[HSE06 hybrid DFT] RbKN2O6 [R3m]: calculated bandgap energy = 5.16 eV
[r²SCAN+U] MnSiF6 [R-3]: V/N = 11.9 Å³ per atom